Calculated properties

Q: What does HSE06 on r2SCAN+rVV10 geometries give for polar orthorhombic (Pca21) ZrO2 with Al on 3.12% of the cation sites, Y on 3.12% of the cation sites and compensating vacancies on 1.56% of the O sites (stress-free, one quasi-random Zr30AlYO63 cell, uniform polarization reversal with oxygen crossing the cation planes, through Pbcm)?
A: The theoretical band gap (at the transition state) is 5.0 eV.

Task: estimate the HSE06 on r2SCAN+rVV10 geometries result for the P21/c monoclinic phase of ZrO2 with Ca dopants at 3.12% of cation sites and charge-neutralizing O vacancies at 1.56% of sites (lattice-matched to the polar phase's (001) plane under -3% biaxial strain, own minimum-energy orientation, cation disorder from a single Zr31CaO63 SQS) (remark: not checked against measurements).
Answer: theoretical band gap (counting any defect levels) 5.2 eV